Relaxed structures from a DFT study of interstitial V at the 90° Shockley partial in Si (Fd-3m)

They can include metastable forms and reference structures, such as a clean host or a free molecule. Learned potentials proposed many of the starting structures, and made any amorphous part.

The defect in the dipole's cell (Si576V, net moment 3 μB), relaxed in r2SCAN:
577
Lattice="18.8602 -18.9094 0.0129 21.0645 18.9094 -0.0214 0 0 15.3992" pbc="T T T"
Si 19.638 -16.149 0.015
Si 21.826 -15.347 0.018
Si 15.068 -12.998 0.01
Si 21.737 -12.989 0.013
Si 17.29 -12.203 0.014
Si 23.922 -12.16 0.013
Si 10.549 -9.86 0.014
Si 17.262 -9.838 0.012
Si 23.9 -9.818 0.01
Si 19.488 -9.053 0.012
Si 19.521 -6.693 0.013
Si 26.132 -6.697 0.003
Si 8.26 -5.883 0.009
Si 15.072 -5.897 0.006
Si 21.75 -5.903 0.011
Si 28.343 -5.933 0.023
Si 28.387 -3.59 0.03
Si 15.171 -3.53 0.006
Si 21.853 -3.546 0.012
Si 3.68 -2.756 0.018
Si 17.446 -2.758 0.008
Si 24.092 -2.771 0.004
Si 17.741 -0.408 0.017
Si 1.081 0.397 0.025
Si 19.98 0.398 0.002
Si 20.259 2.747 0.01
Si 26.977 2.741 0.006
Si 34.008 2.703 0
Si 7.338 2.791 0.002
Si 13.743 2.893 0.018
Si 22.508 3.545 0.012
Si 36.218 3.548 -0.005
Si 15.953 3.602 0.009
Si 16.015 5.936 0.01
Si 22.615 5.903 0.007
Si 29.358 5.873 0.016
Si 31.617 6.649 -0.005
Si 18.225 6.709 0.005
Si 24.859 6.679 0.012
Si 24.891 9.046 0.004
Si 11.643 9.063 -0.009
Si 18.248 9.055 0.004
Si 13.85 9.819 0.022
Si 20.455 9.849 -0.002
Si 27.126 9.829 0.011
Si 13.829 12.151 0.049
Si 20.422 12.204 -0.006
Si 27.103 12.205 -0.001
Si 16.022 12.934 -0.012
Si 22.631 12.996 -0.007
Si 22.537 15.354 -0.01
Si 18.106 16.131 -0.013
Si 30.605 -2.894 0.137
Si 3.347 -0.397 0.078
Si 7.628 0.428 0.071
Si 29.315 3.496 0.055
Si 13.349 0.611 0.266
Si 31.117 -0.66 0.645
Si 11.135 0.615 1.257
Si 33.329 -0.593 1.656
Si 11.721 -3.425 1.807
Si 10.576 2.867 1.761
Si 16.318 -16.146 1.934
Si 18.52 -15.345 1.94
Si 18.42 -12.989 1.937
Si 25.023 -12.958 1.923
Si 13.899 -12.252 1.934
Si 20.628 -12.198 1.936
Si 13.895 -9.86 1.928
Si 20.597 -9.843 1.934
Si 27.187 -9.818 1.908
Si 16.135 -9.061 1.939
Si 29.405 -9.094 1.927
Si 9.43 -9.041 1.942
Si 22.805 -9.044 1.936
Si 29.402 -6.774 1.934
Si 16.17 -6.685 1.942
Si 22.834 -6.694 1.935
Si 9.435 -6.636 1.929
Si 18.417 -5.907 1.94
Si 25.049 -5.916 1.929
Si 11.688 -5.824 1.869
Si 25.138 -3.566 1.935
Si 4.835 -3.533 1.946
Si 18.523 -3.544 1.944
Si 33.747 -2.887 1.919
Si 20.775 -2.751 1.937
Si 27.349 -2.79 1.95
Si 14.059 -2.702 1.911
Si 21.03 -0.398 1.933
Si 27.571 -0.436 1.93
Si 23.292 0.4 1.905
Si 37.713 0.404 1.907
Si 23.606 2.747 1.934
Si 4.073 2.762 1.933
Si 16.967 2.751 1.939
Si 32.74 3.392 1.912
Si 19.192 3.545 1.937
Si 6.225 3.609 1.905
Si 12.71 3.729 1.923
Si 32.724 5.805 1.917
Si 19.296 5.9 1.931
Si 25.976 5.879 1.936
Si 12.734 6.036 1.932
Si 14.95 6.733 1.935
Si 21.519 6.698 1.931
Si 8.341 6.769 1.863
Si 28.264 9.034 1.937
Si 14.955 9.06 1.942
Si 21.555 9.058 1.927
Si 17.154 9.843 1.929
Si 23.779 9.848 1.926
Si 17.12 12.185 1.925
Si 23.756 12.212 1.922
Si 19.31 12.987 1.92
Si 25.979 13.01 1.924
Si 19.214 15.338 1.91
Si 21.398 16.144 1.913
Si 21.083 18.503 1.922
Si 31.598 -6.02 2.015
Si 7.058 -2.705 1.956
Si 14.53 -0.374 2.012
Si 4.477 0.415 1.999
Si 16.749 0.398 1.965
Si 30.404 2.614 1.996
Si 25.895 3.507 1.957
Si 28.24 6.634 1.965
Si 31.581 -3.697 2.077
Si 6.79 -0.339 2.107
Si 29.827 0.296 2.353
Si 11.235 -0.342 3.465
Si 34.261 0.342 3.667
Si 9.466 3.683 3.696
Si 26.089 -9.071 3.842
Si 12.776 -9.033 3.845
Si 12.793 -6.633 3.825
Si 10.661 -2.649 3.755
Si 24.301 -0.407 3.844
Si 36.571 -0.417 3.773
Si 1.102 0.406 3.844
Si 26.523 0.368 3.828
Si 33.983 2.705 3.82
Si 13.684 2.781 3.83
Si 36.207 3.533 3.83
Si 9.448 6.008 3.765
Si 31.607 6.631 3.849
Si 18.239 9.034 3.849
Si 24.907 9.068 3.85
Si 20.415 12.194 3.845
Si 27.146 12.255 3.845
Si 22.621 12.986 3.844
Si 22.521 15.343 3.837
Si 18.11 16.146 3.831
Si 19.644 -16.146 3.866
Si 21.829 -15.342 3.869
Si 15.064 -13.01 3.855
Si 21.732 -12.992 3.862
Si 17.287 -12.214 3.86
Si 23.925 -12.194 3.858
Si 10.547 -9.873 3.861
Si 23.89 -9.851 3.857
Si 17.263 -9.849 3.859
Si 19.488 -9.061 3.859
Si 19.523 -6.701 3.86
Si 26.093 -6.743 3.854
Si 28.306 -6.037 3.854
Si 15.056 -5.871 3.865
Si 21.748 -5.905 3.86
Si 8.323 -5.802 3.863
Si 28.322 -3.728 3.863
Si 34.818 -3.608 3.869
Si 15.13 -3.494 3.872
Si 21.852 -3.55 3.859
Si 8.311 -3.387 3.854
Si 3.656 -2.765 3.862
Si 24.079 -2.761 3.857
Si 17.424 -2.745 3.871
Si 3.334 -0.405 3.869
Si 17.717 -0.395 3.931
Si 13.432 0.424 3.905
Si 19.984 0.397 3.889
Si 20.265 2.749 3.863
Si 26.985 2.694 3.893
Si 7.292 2.893 3.857
Si 15.902 3.547 3.859
Si 22.513 3.545 3.858
Si 29.359 5.803 3.901
Si 15.994 5.898 3.857
Si 22.623 5.909 3.854
Si 18.208 6.684 3.855
Si 24.868 6.694 3.855
Si 11.641 6.772 3.853
Si 11.638 9.091 3.859
Si 13.858 9.808 3.874
Si 20.445 9.838 3.851
Si 27.148 9.864 3.854
Si 13.846 12.13 3.901
Si 16.02 12.956 3.855
Si 30.46 -2.876 4.004
Si 29.324 3.393 3.954
Si 7.701 0.603 4.124
Si 29.882 -0.638 4.556
Si 9.905 0.607 5.125
Si 27.689 -0.617 5.579
Si 10.443 2.851 5.629
Si 11.712 -3.435 5.74
Si 33.432 -0.432 5.695
Si 37.694 0.396 5.7
Si 8.355 6.748 5.716
Si 21.1 18.51 5.74
Si 16.296 -16.155 5.782
Si 18.504 -15.357 5.79
Si 18.411 -12.998 5.789
Si 25.021 -12.944 5.797
Si 13.939 -12.207 5.781
Si 20.62 -12.208 5.789
Si 20.587 -9.853 5.788
Si 13.915 -9.832 5.769
Si 27.194 -9.829 5.762
Si 22.795 -9.061 5.782
Si 29.399 -9.065 5.794
Si 9.43 -9.048 5.787
Si 16.151 -9.049 5.782
Si 16.183 -6.681 5.78
Si 22.818 -6.715 5.786
Si 29.396 -6.742 5.801
Si 9.435 -6.646 5.784
Si 31.604 -6.01 5.829
Si 18.428 -5.906 5.784
Si 25.028 -5.945 5.781
Si 11.683 -5.833 5.764
Si 25.089 -3.61 5.788
Si 4.818 -3.549 5.779
Si 18.536 -3.548 5.785
Si 27.298 -2.902 5.779
Si 20.786 -2.752 5.787
Si 33.706 -2.797 5.772
Si 7.027 -2.708 5.771
Si 14.021 -2.697 5.822
Si 21.064 -0.402 5.8
Si 4.314 0.408 5.822
Si 23.302 0.403 5.788
Si 16.952 2.746 5.789
Si 4.075 2.773 5.783
Si 23.597 2.752 5.787
Si 19.185 3.538 5.785
Si 25.871 3.529 5.791
Si 32.856 3.506 5.779
Si 6.232 3.63 5.801
Si 12.656 3.583 5.756
Si 12.701 5.928 5.764
Si 19.293 5.897 5.781
Si 25.971 5.895 5.782
Si 32.783 5.879 5.771
Si 14.917 6.684 5.781
Si 21.519 6.69 5.779
Si 28.231 6.656 5.797
Si 14.942 9.02 5.79
Si 28.26 9.045 5.779
Si 21.554 9.05 5.775
Si 17.145 9.813 5.773
Si 23.778 9.84 5.775
Si 17.124 12.156 5.765
Si 23.749 12.204 5.768
Si 19.308 12.987 5.767
Si 25.971 12.996 5.769
Si 19.22 15.344 5.758
Si 21.406 16.148 5.762
Si 31.582 -3.687 5.872
Si 6.524 -0.373 5.884
Si 16.591 0.404 5.856
Si 30.634 2.671 5.872
Si 14.267 -0.335 5.952
Si 31.253 0.368 6.132
Si 9.812 -0.374 7.311
Si 10.409 -2.682 7.597
Si 26.762 0.335 7.58
Si 34.515 0.367 7.6
Si 9.462 3.675 7.589
Si 9.439 5.998 7.643
Si 19.634 -16.15 7.718
Si 21.823 -15.348 7.72
Si 15.07 -12.997 7.712
Si 21.736 -12.991 7.715
Si 17.291 -12.203 7.716
Si 23.921 -12.161 7.714
Si 10.55 -9.865 7.714
Si 17.263 -9.837 7.713
Si 23.898 -9.82 7.711
Si 12.786 -9.053 7.697
Si 19.489 -9.052 7.713
Si 26.106 -9.038 7.688
Si 12.817 -6.667 7.675
Si 19.522 -6.691 7.715
Si 26.129 -6.699 7.705
Si 8.26 -5.884 7.708
Si 15.074 -5.896 7.707
Si 21.75 -5.901 7.713
Si 28.342 -5.935 7.726
Si 28.387 -3.591 7.737
Si 34.819 -3.638 7.669
Si 8.185 -3.51 7.698
Si 15.173 -3.53 7.708
Si 21.859 -3.542 7.717
Si 3.679 -2.755 7.718
Si 17.449 -2.757 7.712
Si 24.093 -2.751 7.712
Si 17.749 -0.408 7.723
Si 24.449 -0.408 7.658
Si 36.724 -0.412 7.659
Si 1.073 0.397 7.73
Si 19.992 0.396 7.713
Si 20.26 2.746 7.712
Si 27.02 2.696 7.675
Si 34.013 2.703 7.708
Si 7.337 2.791 7.702
Si 13.742 2.893 7.718
Si 29.33 3.435 7.729
Si 22.508 3.543 7.712
Si 36.221 3.547 7.7
Si 15.952 3.602 7.71
Si 29.361 5.83 7.711
Si 16.015 5.936 7.71
Si 22.617 5.902 7.707
Si 31.609 6.643 7.694
Si 11.643 6.741 7.684
Si 18.224 6.709 7.705
Si 24.86 6.682 7.708
Si 24.891 9.048 7.702
Si 11.641 9.065 7.692
Si 18.248 9.056 7.703
Si 13.855 9.805 7.712
Si 27.128 9.827 7.707
Si 20.455 9.85 7.699
Si 13.838 12.131 7.731
Si 20.422 12.206 7.694
Si 27.104 12.204 7.697
Si 16.024 12.936 7.68
Si 22.63 12.998 7.694
Si 22.535 15.356 7.691
Si 18.111 16.133 7.679
Si 30.605 -2.873 7.83
Si 3.342 -0.397 7.781
Si 7.628 0.428 7.772
Si 13.348 0.611 7.966
Si 31.155 -0.625 8.287
Si 11.134 0.615 8.956
Si 33.33 -0.618 9.353
Si 11.721 -3.425 9.506
Si 10.576 2.866 9.461
Si 16.312 -16.149 9.643
Si 18.516 -15.346 9.645
Si 18.419 -12.989 9.639
Si 25.022 -12.958 9.624
Si 13.896 -12.255 9.636
Si 20.628 -12.197 9.638
Si 13.894 -9.862 9.629
Si 20.599 -9.841 9.635
Si 27.186 -9.818 9.61
Si 16.134 -9.062 9.64
Si 29.402 -9.091 9.63
Si 9.431 -9.041 9.64
Si 22.807 -9.039 9.637
Si 29.399 -6.77 9.64
Si 16.171 -6.685 9.643
Si 22.841 -6.688 9.637
Si 9.436 -6.637 9.628
Si 18.42 -5.906 9.642
Si 25.056 -5.903 9.631
Si 11.688 -5.824 9.569
Si 4.833 -3.534 9.646
Si 18.529 -3.542 9.647
Si 25.155 -3.55 9.638
Si 33.764 -2.905 9.611
Si 14.059 -2.702 9.61
Si 20.783 -2.749 9.642
Si 21.07 -0.399 9.634
Si 27.615 -0.417 9.617
Si 23.352 0.391 9.6
Si 37.694 0.4 9.618
Si 23.621 2.743 9.625
Si 4.073 2.761 9.633
Si 16.967 2.753 9.639
Si 32.731 3.386 9.624
Si 19.193 3.545 9.637
Si 25.908 3.499 9.617
Si 6.224 3.608 9.606
Si 12.71 3.729 9.623
Si 32.72 5.801 9.616
Si 19.297 5.901 9.631
Si 25.986 5.873 9.622
Si 12.733 6.036 9.631
Si 28.247 6.633 9.649
Si 14.949 6.734 9.634
Si 21.521 6.698 9.63
Si 8.34 6.768 9.564
Si 28.266 9.031 9.631
Si 14.955 9.06 9.641
Si 21.555 9.057 9.626
Si 17.153 9.844 9.627
Si 23.78 9.847 9.625
Si 17.118 12.187 9.622
Si 23.755 12.212 9.622
Si 19.309 12.988 9.619
Si 25.979 13.008 9.623
Si 19.211 15.339 9.61
Si 21.395 16.144 9.614
Si 21.071 18.502 9.628
Si 31.609 -6.057 9.69
Si 31.613 -3.749 9.727
Si 27.373 -2.775 9.666
Si 7.057 -2.706 9.655
Si 14.53 -0.374 9.712
Si 4.475 0.414 9.7
Si 16.749 0.399 9.666
Si 30.385 2.654 9.708
Si 6.789 -0.339 9.807
Si 29.833 0.346 9.9
Si 11.234 -0.342 11.164
Si 34.214 0.32 11.39
Si 9.466 3.683 11.396
Si 26.092 -9.062 11.543
Si 12.775 -9.033 11.545
Si 12.794 -6.633 11.524
Si 10.66 -2.649 11.454
Si 36.543 -0.422 11.49
Si 1.098 0.405 11.545
Si 33.959 2.689 11.533
Si 13.684 2.782 11.529
Si 22.522 3.542 11.55
Si 36.189 3.523 11.537
Si 9.449 6.007 11.465
Si 31.604 6.633 11.549
Si 24.874 6.685 11.546
Si 18.237 9.037 11.549
Si 24.909 9.061 11.546
Si 27.148 9.862 11.549
Si 20.413 12.194 11.545
Si 27.146 12.254 11.543
Si 22.62 12.985 11.544
Si 22.518 15.342 11.538
Si 18.108 16.144 11.534
Si 19.645 -16.145 11.567
Si 21.83 -15.34 11.569
Si 15.057 -13.018 11.557
Si 21.734 -12.989 11.563
Si 17.283 -12.217 11.561
Si 23.926 -12.19 11.559
Si 10.547 -9.872 11.56
Si 17.263 -9.851 11.56
Si 23.894 -9.845 11.558
Si 19.489 -9.059 11.56
Si 19.529 -6.699 11.561
Si 26.102 -6.732 11.556
Si 28.31 -6.01 11.562
Si 15.056 -5.871 11.565
Si 21.755 -5.899 11.561
Si 8.323 -5.803 11.562
Si 28.351 -3.694 11.582
Si 34.82 -3.618 11.57
Si 15.13 -3.494 11.572
Si 21.87 -3.544 11.562
Si 8.311 -3.388 11.553
Si 30.532 -2.934 11.641
Si 3.654 -2.767 11.562
Si 17.424 -2.744 11.57
Si 24.101 -2.748 11.564
Si 3.331 -0.406 11.569
Si 17.724 -0.395 11.626
Si 24.365 -0.397 11.558
Si 13.431 0.425 11.603
Si 19.996 0.396 11.579
Si 26.605 0.373 11.57
Si 20.272 2.748 11.559
Si 26.98 2.706 11.57
Si 7.293 2.892 11.557
Si 15.901 3.551 11.559
Si 29.354 5.825 11.599
Si 15.993 5.903 11.559
Si 22.627 5.905 11.55
Si 18.207 6.687 11.554
Si 11.641 6.772 11.553
Si 11.638 9.091 11.559
Si 13.858 9.807 11.574
Si 20.445 9.838 11.551
Si 13.845 12.127 11.599
Si 16.02 12.95 11.556
Si 29.3 3.428 11.651
Si 7.702 0.602 11.823
Si 30.027 -0.686 12.009
Si 9.906 0.607 12.824
Si 27.973 -0.467 13.293
Si 10.443 2.851 13.329
Si 11.711 -3.435 13.439
Si 33.394 -0.452 13.445
Si 37.687 0.393 13.401
Si 8.356 6.748 13.415
Si 21.096 18.509 13.441
Si 16.296 -16.156 13.48
Si 18.505 -15.355 13.489
Si 18.414 -12.995 13.488
Si 25.022 -12.944 13.496
Si 13.925 -12.222 13.48
Si 20.624 -12.201 13.488
Si 13.908 -9.842 13.468
Si 20.596 -9.843 13.487
Si 27.195 -9.828 13.461
Si 16.146 -9.054 13.481
Si 29.4 -9.064 13.493
Si 9.429 -9.047 13.486
Si 22.806 -9.042 13.482
Si 16.18 -6.685 13.478
Si 22.842 -6.689 13.486
Si 29.397 -6.741 13.5
Si 9.434 -6.645 13.484
Si 31.606 -6.012 13.532
Si 18.426 -5.908 13.482
Si 25.058 -5.901 13.48
Si 11.682 -5.832 13.462
Si 4.818 -3.551 13.478
Si 25.167 -3.551 13.484
Si 18.535 -3.549 13.482
Si 20.786 -2.752 13.482
Si 27.379 -2.76 13.49
Si 33.716 -2.808 13.481
Si 7.027 -2.709 13.469
Si 14.02 -2.696 13.52
Si 21.064 -0.403 13.495
Si 4.317 0.408 13.519
Si 16.59 0.405 13.549
Si 23.303 0.404 13.471
Si 16.954 2.747 13.487
Si 4.077 2.773 13.482
Si 23.598 2.754 13.486
Si 19.188 3.538 13.48
Si 25.871 3.526 13.474
Si 32.801 3.468 13.49
Si 6.234 3.63 13.5
Si 12.657 3.583 13.456
Si 12.702 5.928 13.463
Si 19.294 5.897 13.478
Si 25.967 5.893 13.484
Si 32.764 5.856 13.469
Si 14.915 6.691 13.485
Si 21.522 6.689 13.475
Si 28.221 6.669 13.491
Si 14.938 9.029 13.497
Si 21.554 9.049 13.473
Si 28.256 9.054 13.482
Si 17.144 9.814 13.475
Si 23.78 9.835 13.472
Si 17.121 12.156 13.469
Si 23.75 12.2 13.467
Si 19.305 12.986 13.468
Si 25.971 12.994 13.467
Si 19.215 15.343 13.462
Si 21.402 16.146 13.464
Si 31.592 -3.693 13.566
Si 6.526 -0.374 13.582
Si 14.267 -0.335 13.649
Si 30.541 2.631 13.565
Si 31.151 0.317 13.77
Si 9.813 -0.374 15.01
Si 10.409 -2.682 15.296
Si 26.63 0.351 15.336
Si 34.513 0.375 15.303
V 29.054 0.921 15.328
Si 9.463 3.675 15.288
Si 9.44 5.998 15.342
Si 12.786 -9.052 15.395
Si 26.107 -9.037 15.386
Si 12.816 -6.667 15.374
Si 34.812 -3.641 15.383
Si 8.186 -3.51 15.397
Si 24.372 -0.424 15.376
Si 36.721 -0.415 15.362
Si 11.645 6.74 15.383
